- H-covered 2×2 In0.5Ga0.5P(001) surface, reaction InCH3(g) + H* → InH(CH3)* (insertion in a surface bond) at a surface P atom, one hydrogen atom per dimer, 1.28 nm² surface cell: RPBE//r2SCAN+rVV10 (remark: not checked against measurements; one random arrangement of the alloy) activation energy with respect to the adsorbed reactant 0.64 eV, transition state energy with respect to the isolated reactants 0.48 eV, energy barrier of the reverse step 0.97 eV
- pair of neutral Cl and Co atoms in vacuum, sign convention: + for a positive Co end, state: lowest found: scalar-relativistic r2SCAN dipole moment with the atoms 1.8 Å apart 3.46 D
- SrTiO3 perovskite, (001) film at 0% biaxial strain, space group Cc, pseudocubic axes a ≤ b: DFT-PBEsol (remark: the same calculation in r2SCAN+rVV10 missed its lab check; functionals disagree on how polar it is; the cell is polar, so this may be a frozen ferroelectric's response; its symmetry isn't settled; r2SCAN+rVV10 missed a lab check of how strain shifts anatase's soft mode; omits the quantum motion that keeps real SrTiO3 non-polar) soft TO mode frequency for E ∥ a 26 cm⁻¹, polar soft-mode frequency ω_SM along b 28 cm⁻¹, c-axis soft-mode frequency 26 cm⁻¹, proportion of the ionic dielectric response along a arising from the soft phonon 0.11, fraction of the b-axis ionic permittivity due to the soft mode 0.22, ratio of the soft-mode dielectric strength to the ionic permittivity along c 0.36
- gas-phase reaction Ru(C2H5)Cp(CO)2 + HOSiH2OSiH2OH → Ru(OSiH2OSiH2OH)Cp(CO)2 + C2H6, second reactant: a molecular model of a pair of neighbouring silanols; surface modeled: silica: ωB97M-V//ωB97X-D3(BJ) (remark: not checked against measurements; a proton relay through the neighboring OH wasn't searched, and can be far lower; a lower saddle may exist) ΔH_TS (298 K, singlet, step 1 of 2, vs. separated reactants) 110.1 kJ mol⁻¹
- paired Sr_Hf and V_O at the 180° DW on (010) in o-HfO2 (Pca2_1), X_2^- mode changes sign across the DW, polar layers unshifted (locally Pbca), q = 0, pair at (0, 0, 0) and (0.25, -0.25, -0.25) in the nonpolar reference cell, O_3c site, 1 pair/53 Å² of DW, DW motion by O shifts across the cation plane: HSE06 on r2SCAN+rVV10 geometries (remark: not checked against measurements) activation energy for motion of an equal area of pristine domain wall 0.930 eV
- bare tetragonal W2N(001), of the β-Mo2N type, H2 adsorbed, 1.46 nm² periodic slab, gas held at 10 Pa: transition-state theory on optB88-vdW//r2SCAN+rVV10 (remark: not checked against measurements; its electronic state is in doubt; the adsorbed molecule has a nearly broken bond; the slab has a lower form) log10 of the equilibrium fractional coverage of the molecular (non-dissociated) precursor state at 250 °C, ignoring its reactions -5.0
- Ge in Fd-3m, ordered alloy with B on 1 of 16 Ge sites, neutral Ge15B cell of symmetry F-43m, in tension along [111], other stresses relaxed: DFT-r2SCAN ε_trans along [1-10] at ε_axial = +1% -0.2 %, ε_trans along [1-10] at ε_axial = +2.5% -0.4 %, ε_trans along [1-10] at ε_axial = +5% -0.8 %, ε_trans along [1-10] at ε_axial = +7.5% -1.0 %, ε_trans along [1-10] at ε_axial = +10% -1.3 %, ε_trans along [1-10] at ε_axial = +12.5% -1.5 %
- charge-compensated Gd/Ti co-doped polar orthorhombic HfO2 (Pca2_1) with Gd on 12.5% and Ti on 6.25% of cation sites and vacancies on 3.12% of O sites, 0 GPa, Hf26Gd4Ti2O62 quasirandom supercell, single configuration: DFT-PBEsol (remark: not checked against measurements; the polar phase is strongly distorted) unit-cell parameter a 5.207 Å, b 5.076 Å, c-axis lattice parameter 5.085 Å
- atomic H adlayer on Ru(10-11), lateral cell area: 0.93 nm²: rev-vdW-DF2 work function for an areal density of 9.7 adsorbates per nm² 5.19 eV, adsorbate Bader charge, averaged over the adlayer, at 9.7 adsorbates/nm² -0.23 e, work function for an areal density of 11.9 adsorbates per nm² 5.17 eV, adsorbate Bader charge, averaged over the adlayer, at 11.9 adsorbates/nm² -0.22 e, work function for an areal density of 15.1 adsorbates per nm² 5.09 eV, adsorbate Bader charge, averaged over the adlayer, at 15.1 adsorbates/nm² -0.21 e
- gas-phase dissociative ionization e⁻ + TiCl3(OEt) → TiCl3⁺ + OEt + 2 e⁻: r2SCAN-D4//ωB97X-D3(BJ) (remark: not checked against measurements; a structure keeps a stray imaginary mode) 0 K thermochemical threshold energy 12.84 eV
- amorphous InGaZnO4 of low density (5.53 g/cm³), O atom (neighbours Ga at 1.88 Å (which has 4 O), Zn at 1.96 Å (4 O), In at 2.40 Å (6 O), In at 2.41 Å (6 O)), defect-free, quenched sample 3, 1 eV broadening, energy scale calibrated to ZnO's measured peak: r2SCAN with a full core hole (remark: not checked against measurements; a learned potential made the glass) O K-edge XAS peak cross-section (1st of 2 peaks) 1.04 Mb, absolute height of the 2nd of 2 peaks in the oxygen K-edge absorption spectrum 0.82 Mb
- CH3NCH* → CH3N* + CH* on the Si-terminated (10-11) surface of hexagonal MoSi2: harmonic transition-state theory on optB88-vdW//rev-vdW-DF2 (remark: the same calculation in rev-vdW-DF2 missed its lab check on barriers; the barrier may be too low, as DFT didn't follow the whole path) log10 of the forward rate constant in s⁻¹ at 200 °C 2.5, log10 of the forward rate constant in s⁻¹ at 300 °C 4.4, log10 of the forward rate constant in s⁻¹ at 400 °C 5.7, log10 of the reverse rate constant in s⁻¹ at 300 °C, per site at unit coverages 1.0
- O interstitial at the asymmetric Σ75 (3 -4 0)/(2 -11 10) grain boundary in fcc Ir (misorientation 52.2°), site 42 of 132, sorted from most to least stable with an ML potential, 0.9 solute atoms nm⁻²: r2SCAN + Landauer transport (remark: this method missed its lab check on pure metals' clean boundaries) solute-induced increase in specific grain boundary resistance 0.049 fΩ m², resistance-area product 0.636 fΩ m², R̄ (incident from (3 -4 0) grain) 56.6 %, R̄ (incident from (2 -11 10) grain) 56.0 %, Landauer–Büttiker conductance per unit area 0.8849 ×10¹⁵ S/m²
- reaction AlCpI2* → AlCpI* + I* on Al-terminated Al3Ta(110): RPBE//rev-vdW-DF2 (remark: this method puts whole depositions too far uphill) ΔE_r (each adsorbed species calculated separately) 0.09 eV
- cleavage of the Si–Ge bond by HF in water for the SiH2F-GeH3 cluster model of SiGe, 3 additional explicit water molecules, 1 M etchant, associative mechanism: LC-ωPBE-D3(BJ)/SMD//B3LYP-D4 (remark: this method missed its lab check; ωB97M-V's barriers for Ge and SiGe are far above those from measured etch rates) Δ‡G at 25 °C (greatest increase from the reactants or any preceding local minimum) 86.6 kJ mol⁻¹, decadic logarithm of the Eyring–Polanyi rate per bond in s⁻¹ at 25 °C with etchant at 1 mol dm⁻³ -2.4
- clean (111) surface of copper, reaction RuCp2 → C10H9Ru* + H* (by C-H scission; RuCp2 = bis(cyclopentadienyl)ruthenium), 0.88 nm² periodic slab, gas held at 10 Pa: transition-state theory on rev-vdW-DF2//r2SCAN+rVV10 (remark: this method missed its lab check on sticking probabilities; assumes that the H is carried off) log₁₀ of the net reaction rate per surface site (s⁻¹) at 150 °C, side reactions ignored -4.4, log₁₀ of the net reaction rate per surface site (s⁻¹) at 250 °C, side reactions ignored -3.5, log₁₀ of the net reaction rate per surface site (s⁻¹) at 350 °C, side reactions ignored -2.8, log₁₀ of the net reaction rate per surface site (s⁻¹) at 450 °C, side reactions ignored -2.4
- α-cristobalite SiO2(101) with 4.9 OCH3 per nm², reaction SiMe3(NMe2) → SiMe3* + NMe2* (opening one of the surface's Si-O bonds; SiMe3(NMe2) = (dimethylamino)trimethylsilane), 1.63 nm² cell: optB88-vdW//r2SCAN+rVV10 (remark: r2SCAN+rVV10 missed its lab check on barriers; a lower path may exist; a lower, reacted state exists) energy barrier with respect to the adsorbed state 3.19 eV
- displacement of 2 H2O from [Cu(H2O)6]²⁺(aq) by C5H5N(aq) to form [Cu(C5H5N)(H2O)4]²⁺(aq), ligand, in any protonation state: pyridine: r2SCAN-D4/SMD//B3LYP-D4 with 12 explicit outer waters (remark: the same calculation in ωB97M-V/SMD missed its lab check; the method's mean absolute error on like measurements is 1.9 log units) log stability constant (log₁₀ K) at 25 °C 7.0
- reaction SiN(CH3)2* → N(CH3)2* + Si* on Si-terminated MnP-type RhSi(011) (axes b < a < c): rev-vdW-DF2 (remark: this method missed its lab check) barrier height from the adsorbed reactant to the transition state 0.11 eV
- gas-phase reaction Ca(OEt)2 → CaH(OEt) + MeCHO: r2SCAN-D4//PBE0-D3(BJ) (remark: not checked against measurements; the saddle lies below the separated products) single-step barrier height in enthalpy at 298 K 151.1 kJ mol⁻¹
- gaseous Ti(OEt)2, name: diethoxotitanium: ωB97M-V//ωB97X-D3(BJ) (remark: the singlet is spin-contaminated, so the true gap is probably about twice this) ΔE(triplet → singlet) excluding zero-point energy 0.29 eV
- interstitial O in amorphous In-Ga-Zn oxide (In:Ga:Zn = 5:1:6), charge -1, with O bonded to Ga at 2.00 Å, Zn at 2.15 Å, In at 2.29 Å: DFT-r2SCAN (remark: a learned potential made the glass) q_Bader of that O -0.93 e
- Si-O scission by HF(aq) + H3O⁺(aq) in Si(OH)3-OTi(OH)3 (Ti silicate cluster), microsolvated by 3 additional H2O, c(preassociated etchant) = 1 mol/L, associative path: ωB97M-V/SMD//B3LYP-D4 (remark: this method missed its lab check; the change with temperature is unreliable; the metal has fewer neighbors than in many solids, so may react far more easily than its film; the metal may hold too few waters; forms with a further bridge, which can be much lower, were left out) Δ‡G at 80 °C (greatest increase from the reactants or any preceding local minimum) 54.9 kJ mol⁻¹, per-bond log10 TST rate (rate in s⁻¹) for 1 M preassociated etchant at T = 80 °C 4.7
- hydroxylated monoclinic ZrO2(-111), with 4.5 bridging OH per nm², reaction [C5H7O2]* + MoO2Cl2 → Cl* + [C5H7O2]MoO2Cl* at a full inhibitor layer of acetylacetone (enol) (bound by Hacac + OH* → C5H7O2* + H2O; 3.0 per nm²), 1.33 nm² cell: r2SCAN+rVV10 (remark: not checked against measurements) reaction energy from the separated reactants to the adsorbed products -0.52 eV
- porous organosilicate glass (SiCOH) with a CH3:Si ratio of 2:3 (Si27C18O45H54 model), reaction Si-O + NH3 → Si-NH2 + H-O of one molecule with one Si-O bond, site selected for a low-energy activated complex, Si–O distance 1.64 Å, first shell of 3 O and 1 C for the attacked Si and 2 Si for the leaving O, Si–O–Si = 131°: PBE0-D3(BJ) on r2SCAN+rVV10 geometries (remark: barely checked against measurements; the glass is a bond-switching model; probably about 0.2 eV too low, to judge by coupled cluster on molecules) ΔE‡ (relative to the separated gas molecule and glass) 1.01 eV, energy barrier relative to the most stable pre-reaction complex at the bond 1.32 eV
- diffusion of the interstitial O along the (211) twin boundary in C11b WSi2: DFT-r2SCAN (remark: not checked against measurements) barrier height for diffusive migration along [1-20] 1.26 eV, barrier height for diffusive migration along [21-5] 1.26 eV, migration barrier along the easiest direction, referenced to bulk 0.31 eV, migration barrier in the easiest direction minus the bulk's, plus the segregation energy -2.05 eV
- an isolated pair of neutral Zn and Rh atoms, lowest electronic state found, relative to the separate atoms: scalar-relativistic ωB97M-V (remark: not checked against measurements) V(r = 0.7 Å) 600.5 eV, V(r = 0.8 Å) 356.3 eV, V(r = 0.9 Å) 220.4 eV, V(r = 1 Å) 138.6 eV, V(r = 1.1 Å) 87.64 eV, V(r = 1.2 Å) 55.77 eV
- reaction TiCpNCl* → TiCpCl* + N* on N/Ti-terminated TiN(100): r2SCAN+rVV10//rev-vdW-DF2 (remark: the same calculation in rev-vdW-DF2 missed its lab check) barrier height from the adsorbed reactant to the transition state 2.71 eV
- gaseous MoCpMe2⁻, triplet, anion of: (cyclopentadienyl)dimethylmolybdenum: PBE0-D3(BJ)//ωB97X-D3(BJ) (remark: the singlet is spin-contaminated, so the true gap may differ much; a ground state's spin is unsure) ΔE(triplet → singlet) excluding zero-point energy 0.18 eV
- gas-phase dissociation Zn(OiPr)2⁻ → Zn(OiPr) + OiPr⁻: ωB97M-V//ωB97X-D3(BJ) (remark: not checked against measurements) fragmentation energy at 0 K 2.34 eV
- diamond cubic Si in Fd-3m, cubic, cadmium at an interstitial site, net magnetization 1 μB (q = +1), 0 μB (q = 0), metastable geometry for q = 0: DFT-r2SCAN (remark: one charge is never the lowest (negative U); such values missed their lab check) E_rel (q = +1, from the q = 0 geometry) 0.01 eV, HR factor, q = +1, starting at the q = 0 geometry 0.21, effective phonon energy ħΩ in charge state +1, along the +1/0 configuration coordinate 32 meV, E_rel (q = 0, from the q = +1 geometry) 0.01 eV, HR factor, q = 0, starting at the q = +1 geometry 0.20, effective phonon energy ħΩ in charge state 0, along the +1/0 configuration coordinate 32 meV
- Ni2Si in Pnma, orthorhombic, silicon self-interstitial: PBEsol + transition-state theory with r2SCAN vibrations (remark: the same calculation in r2SCAN missed its lab check on diffusion in compounds; its lowest form is Si on Ni's site plus Ni interstitial) log10 of the defect diffusion coefficient along the c axis in cm²/s at 300 °C -9.2